Comparing methods with experiment: cohesive energy

### AlB2-type NbB2 (P6/mmm)
| source | value | notes |
|---|---|---|
| expt. | 7.05 eV per atom | hexagonal, atomization energy from thermochemical data at 298 K |
| RPA, on the r²SCAN structure | 6.79 eV/atom | calculated |
| DFT (r2SCAN) | 7.03 eV/atom | calculated |
| DFT (PBE) | 7.23 eV/atom | calculated |

### CdCl2-type CdBr2
| source | value | notes |
|---|---|---|
| expt. | 156.4 kcal/mol, or 2.261 eV per atom | 298 K |
| expt. | 2.27 eV per atom | - |
| r²SCAN+rVV10 | 2.48 eV/atom | calculated |

### hcp Co (P63/mmc)
| source | value | notes |
|---|---|---|
| expt. | 439 kJ/mol, or 4.55 eV per atom | enthalpy of atomisation |
| expt. | 101.6 kcal/mol, or 4.406 eV per atom | - |
| expt. | 4.43 eV per atom | - |
| DFT (r2SCAN) | 4.7 eV/atom | calculated |
| DFT (PBE) | 5.02 eV/atom | calculated |
| r²SCAN+rVV10 | 4.97 eV/atom | calculated |

### alpha-MnTe
| source | value | notes |
|---|---|---|
| expt. | 585 kJ/mol, or 3.03 eV per atom | heats of formation |
| DFT (r2SCAN) | 3.31 eV/atom | calculated |
| r²SCAN+rVV10 | 3.54 eV/atom | calculated |
| DFT (PBE) | 3.28 eV/atom | calculated |